Task: estimate the r²SCAN result for N on Si's site next to N on Si's site in diamond cubic Si (Fd-3m) (charge 0, D3d symmetry, local vibrational mode: the 2nd highest of 2, shared by the defect's N and N, 2-fold degenerate).
Answer: share of the mode's kinetic energy (on a Si 1.83 Å from the defect's N, the 5th highest in share of 6 such) 0.03 and share of the mode's kinetic energy (on a Si 1.83 Å from the defect's N, the 6th highest in share of 6 such) 0.03